Calculations on BaH<sub>6</sub>IrNa [F-43m] with r2SCAN yield an electronic dielectric constant of 3.47, a lowest optical phonon frequency at Γ of 102 cm^-1 and a highest zone-centre phonon wavenumber with the longitudinal-optical (LO) correction of 2039 cm^-1.
With r2SCAN, we obtain for O<sub>2</sub>Ti(B) [C2/m] an electronic dielectric constant of 5.53, a lowest optical phonon frequency at Γ of 126 cm^-1, a highest zone-centre phonon wavenumber with the longitudinal-optical (LO) correction of 1032 cm^-1 and a mean infrared-active phonon frequency of 296 cm^-1. Experimentally, TiO2 (rutile, P42/mnm) has an electronic permittivity of 7.3 (square of refractive index).
Calculations on MoO<sub>6</sub>RbTa [C2] with r2SCAN yield an electronic dielectric constant of 4.37, a frequency of the lowest-lying optical mode of 11 cm^-1, a highest zone-centre phonon wavenumber with the longitudinal-optical (LO) correction of 961 cm^-1, a maximum principal refractive index n<sub>max</sub> of 2.14 and a maximum principal-axis Born charge Z* for Mo of 10.63 e.
Calculations on BBr<sub>4</sub>Li [Cmcm] with r2SCAN yield an electronic dielectric constant of 3.22, a frequency of the lowest-lying optical mode of -57 cm^-1 and a highest zone-centre phonon wavenumber with the longitudinal-optical (LO) correction of 668 cm^-1.